Within HSE06 ΔSCF on r2SCAN+rVV10 geometries, a C atom (in a molecule with no bond to the surface; bonded to 2 H, O and C) of intact adsorbed SiMe3(OEt) on α-cristobalite SiO2(101) surface with 4.9 single silanol groups per nm² (coverage 0.61 per nm²) (remark: its lab check passed, but had no case like this) is found to have a binding energy E_b of the carbon 1s level with respect to the vacuum level of the surface without adsorbates (calibrated to one measured line) of 292.11 eV.